DFT results

Within HSE06+D3(BJ), a W vacancy near the interface of amorphous Al2O3 on monolayer WSe2 (3.2 Å into the monolayer WSe2 from interface 2, at a site bonded to 6 Se) (remark: one site in one model; shallow levels aren't counted; includes a wider rearrangement of the stack; the carrier is trapped on other atoms nearby; a broken-symmetry spin state) is found to have an equilibrium charge state at E_F = E_VBM of monolayer WSe2 of 0.00 e and a net charge of the most stable defect state when the Fermi level is aligned with the CBM of the WSe2 monolayer of -3 e.